Computed values

V5C2N3 (I4/mmm, no. 139) by r2SCAN meta-GGA => volume 8.9 Å³ per atom
VOF2 (I41) by r²SCAN+U => volume 18.0 Å³ per atom
UTa4C2N3 (P63mc, no. 186) by r2SCAN meta-GGA => largest atomic moment 1.79 μB, magnetisation 0.00 T, size of the spin polarisation at Fermi level 0.0 %, lead of parallel spins over the best other order -13.5 meV per magnetic atom
Fe3(PO4)2 (iron(II) orthophosphate) (P21/c, no. 14) by r²SCAN+U => formation energy -2.14 eV per atom